At the HISS level, Sn2CdO2Cl2 (space group C2/m, No. 12) shows a calculated band gap of 3.26 eV.